First-principles data

| crystal | space group | functional | magnetisation μ_0M [T] | spin polarisation at the Fermi level [%] |
|---|---|---|---|---|
| Sr2RhTiO6 | Fm-3m, No. 225 | DFT-r2SCAN | 0.097 | -95 |